Calculated properties

triclinic Rb₂CuCr₄O₁₄·2H₂O (P1̄) | r²SCAN+U | mean Rb Bader volume 26.6 Å^3 | mean Cu Bader volume 9.0 Å^3 | mean Cr Bader volume 7.3 Å^3 | mean O Bader volume 17.5 Å^3 | mean H Bader volume 1.7 Å^3
hexagonal Ti₆Al₂Ge (P6̄2m) | DFT (r2SCAN) | total magnetic moment per atom 0.00 Bohr magnetons per atom